* bare GaN(10-10), C atom (bonded to H and 2 C; C-C 1.39 Å) of intact adsorbed pyridine, coverage 1.01 per nm²: r²SCAN ΔSCF on r²SCAN+rVV10 geometries (remark: not checked against measurements) initial-state part of the C 1s shift (relative to C bonded to H and 2 C in gaseous pyridine, 1.39 and 1.39 Å from its heavy neighbours) 1.73 eV
* Mo(110) (clean surface), C atom (bonded to 3 H and C; one of 4 alike) of intact adsorbed Hf(NEtMe)4, surface coverage 0.65 nm⁻²: r²SCAN ΔSCF on r²SCAN+rVV10 geometries (remark: not checked against measurements) initial-state part of the C 1s shift (relative to C bonded to 3 H and C in gaseous Hf(NEtMe)4, after adding the adsorbate-free surface's work function) 1.67 eV
* bare hexagonal La2O3(0001), C atom (bonded to 2 O and C, and to O and La of the surface) of intact adsorbed acetic acid, coverage 0.83 per nm²: r²SCAN ΔSCF on r²SCAN+rVV10 geometries (remark: not checked against measurements; at best metastable, as a reacted form is lower) C 1s BE shift due to initial-state effects (ref. C bound to 2 O and C in AcOH vapour) -0.04 eV
* bare Ta(110), C atom (in C2H5Zn; bonded to 3 H and C) of reacted ZnEt2 (split into C2H5Zn (on Ta) and C2H5 (on Ta)), coverage 0.81 per nm²: r²SCAN ΔSCF on r²SCAN+rVV10 geometries (remark: not checked against measurements; other products may be lower) initial-state part of the C 1s shift (relative to C bonded to 3 H and C in gaseous ZnEt2, after adding the adsorbate-free surface's work function) 0.55 eV
* OH- and H-passivated Si(100)-2×1 (one of each per dimer, OH lining one side of the row and H the other), C atom (in a molecule with no bond to the surface; bonded to 2 N) of intact adsorbed 1,3-dimethylimidazol-2-ylidene, surface coverage 0.85 nm⁻²: r²SCAN ΔSCF on r²SCAN+rVV10 geometries (remark: not checked against measurements; the surface is metastable, as it has a lower form; at best metastable, as a reacted form is lower) initial-state part of the C 1s shift (relative to C bonded to 2 N in gaseous IMe) 1.68 eV
* bare TiSi2 (001) substrate (C54 phase), C atom (bonded to 3 H and Si; one of 4 alike) of intact adsorbed SiMe3(NHSiMe3), surface coverage 0.64 nm⁻²: r²SCAN ΔSCF on r²SCAN+rVV10 geometries (remark: not checked against measurements; the thin slab distorts; the surface is metastable, as it has a lower form; a bond of the surface opens) initial-state part of the C 1s shift (relative to C bonded to 3 H and Si in gaseous SiMe3(NHSiMe3), after adding the adsorbate-free surface's work function) 0.67 eV
* hydroxylated wurtzite ZnO(0001) (5.6 bridging OH/nm²), C atom (in C10H14InO4; bonded to O and 2 C; one of 4 alike) of the adsorbed product of the step O-H* + In(acac)3 → O-In(acac)2* + Hacac, surface coverage 0.92 nm⁻²: r²SCAN ΔSCF on r²SCAN+rVV10 geometries (remark: not checked against measurements; the slab has an unscreened polarization field; the product may have lower forms) initial-state part of the C 1s shift (relative to C bonded to O and 2 C in gaseous In(acac)3) -0.60 eV